{"compound": "zinc-blende ZnSe", "space_group": "F-43m", "system": "(110) facet, 4.0-Å-thick slab", "method": "PBE+D3", "ionization potential [eV]": 5.9, "experimental value": "ionisation energy 6.82 eV ((110) face, photothreshold)"}
{"compound": "ilmenite NaNbO3", "system": "(10-11) facet, 4.5-Å-thick slab", "method": "PBE", "ionization potential [eV]": 6.5}
{"compound": "PbF2", "space_group": "P212121", "system": "(001) surface, 16.1 Å film", "method": "HSEsol", "ionization potential [eV]": 7.5}
{"compound": "Hg2Zn3S4Se", "space_group": "Imm2", "system": "(010) facet, 4.0-Å-thick slab", "method": "SCAN", "ionization potential [eV]": 5.5}
{"compound": "Ga2NP", "space_group": "P3m1", "system": "(11-20) facet, 5.3-Å-thick slab", "method": "PBEsol", "ionization potential [eV]": 5.4}
{"compound": "Sn3S2Se4", "space_group": "R3", "system": "sheet, 1 layer", "method": "HSE06@PBE", "remark": "doubtful", "ionization potential [eV]": 6.7}
{"compound": "zinc-blende CuCl", "system": "(110) facet, 3.8-Å-thick slab", "method": "r2SCAN", "ionization potential [eV]": 4.8}
{"compound": "BiTeI", "space_group": "P3m1", "system": "2D form, 2 ML", "method": "PBE+D3(BJ)", "remark": "doubtful", "ionization potential [eV]": 5.1}
{"compound": "Ag2IBr", "space_group": "P4/nmm", "system": "(100) facet, 8.6-Å-thick slab", "method": "PBE", "ionization potential [eV]": 5.7}
{"compound": "Al4P2AsSb", "space_group": "Cm", "system": "(010) facet, 8.1-Å-thick slab", "method": "HSE06", "ionization potential [eV]": 5.8}
{"compound": "In2TeSe", "space_group": "P3m1", "system": "2D form, 2 ML", "method": "r²SCAN+D3(BJ)", "ionization potential [eV]": 5.4}
{"compound": "Cs2O", "space_group": "R-3m", "system": "(11-20) facet, 10.7-Å-thick slab", "method": "HSE06", "ionization potential [eV]": 2.7}
{"compound": "PbSiC2", "space_group": "P3m1", "system": "(11-20) facet, 6.8-Å-thick slab", "method": "rSCAN", "ionization potential [eV]": 4.9}
{"compound": "monoclinic ZrO2", "system": "(010) facet, 7.8-Å-thick slab", "method": "PBEsol", "ionization potential [eV]": 3.7}
{"compound": "LiZnP", "space_group": "F-43m", "system": "(110) facet, 10.2-Å-thick slab", "method": "WC", "ionization potential [eV]": 4.0}
{"compound": "ScSb3Se2Te4", "system": "neutral antisite tellurium on the selenium sublattice (Te_Se) (3-fold site) in a sheet, 20-site supercell", "method": "HSE06", "remark": "doubtful", "ionization potential [eV]": 5.1}
{"compound": "WMoSe4", "space_group": "C2/m", "system": "2D form, thickness 1 layer", "method": "PBE+D3(BJ)", "ionization potential [eV]": 5.2}
{"compound": "TlVC2", "space_group": "R3m", "system": "(11-20) surface, 3.5 Å film", "method": "PBE", "ionization potential [eV]": 4.1}
{"compound": "Sn3Se5S", "space_group": "R3", "system": "sheet, 2 layers", "method": "revPBE+D3(BJ)", "remark": "doubtful", "ionization potential [eV]": 6.0}
{"compound": "MnPtSe3S", "system": "2D form", "method": "HSEsol", "remark": "doubtful", "ionization potential [eV]": 6.0}
{"compound": "SnGeBiSb3Se8", "system": "2D form", "method": "r2SCAN", "remark": "doubtful", "ionization potential [eV]": 5.6}
{"compound": "Sn2ZrPtTe2S2Se4", "system": "2D form", "method": "HSE06@PBE", "remark": "doubtful", "ionization potential [eV]": 5.4}
{"compound": "Sc3Al2N5", "space_group": "I4/mmm", "system": "(110) facet, 6.5-Å-thick slab", "method": "PBEsol", "ionization potential [eV]": 3.7}
{"compound": "Hg2GeO4", "space_group": "Fddd", "system": "2D form, thickness 1 layer", "method": "LDA", "remark": "doubtful: it relaxed to a cell whose proportions differ from the given one's by over 8%", "ionization potential [eV]": 7.1}